First-principles data

1. BiAuF6 in Fm-3m: PBEsol density of states within about 0.2 eV of the Fermi level 0.435 states/eV per atom
2. rhombohedral Zr2Fe3Ni in R-3m: SevenNet-l3i5 (machine-learned potential) (remark: not the ground state) formation energy -0.34 eV per atom